{"formula": "TaB", "case": "(001) film, about 8 Å thick, with W for the outermost Ta", "xc": "RPBE", "theoretical band gap [eV]": 0.00}
{"formula": "monoclinic gallium sesquioxide", "case": "(001) face, 5.7 Å slab", "xc": "GGA-PBE", "theoretical band gap [eV]": 1.31, "experiment": "bulk Ga2O3 (β, C2/m): optical gap = 4.7 eV (single crystal, (001) face, UV transmission)"}